Computed values

O$_6$SeTe (P6/mmm) was studied in PET-OMAD-S (machine-learned potential), where its volume equals 14 A^3/atom.
Within PBE0@PBE, HfSe$_8$Zr$_3$ (P$\bar{4}$m2) (at 2 GPa) (remark: doubtful: the step to a band edge, which was taken from another method's bands, may not hold here) is found to have a computed smallest valence-to-conduction band gap at the same k-point of 1.870 eV.